Calculated properties

We ran DD-PBE0 on HSE06 geometries on the titanium-oxygen pair (Ti_Al–O_N) in wurtzite aluminum nitride (charge 0, spin 1, about Cs symmetry, nucleus: O with 3 Al at 1.86 to 1.89 Å and 1 Ti at 2.16 Å, part of the defect, 2.16 Å from the atom with the most spin) and found that its ¹⁷O A_iso is 0.67 MHz, its anisotropic ¹⁷O hyperfine coupling constant b (A∥ = a + 2b) is 1.71 MHz, its ¹⁷O quadrupole coupling constant is 1.76 MHz and its spin density integrated over the atom's Voronoi cell is 0.075 electrons.